First-principles data

Formula	Case	Theory	Remark	Free energy rise between the two structures that determine the ωB97M-V barrier (25 °C) [kJ/mol]
H3PO4-mediated hydrolytic cleavage of the Si–Si bond of the silicon model cluster SiH2(SiH3)-SiH3 in water	3 additional explicit water molecules, 1 M etchant, direct pathway without adduct formation	B3LYP-D4/C-PCM	this method missed its lab check	158.7
reaction of H3O⁺(aq) with the low-k SiOCH model cluster SiF3-CH3 that hydrolyzes the Si–C bond	3 added explicit waters, c(etchant) = 1 mol/L, along the associative path	B3LYP-D4/C-PCM	this method missed its lab check; probably too high, as the hydronium must stay beside the bond	190.1
reaction in which water breaks the Ge-F bond of aqueous Ge(OH)3-F	model with 3 extra explicit waters, reacting associatively in pure water	B3LYP-D4/C-PCM	this method missed its lab check	30.6
the aqueous cleavage of the Si-C bond of Si(CH2SiH3)2(OH)-CH2SiH3 (a cluster model of SiC or SiCO) by HF	3 further explicit waters, etchant at 1 mol/L, dissociative path	B3LYP-D4/C-PCM	this method missed its lab check	153.1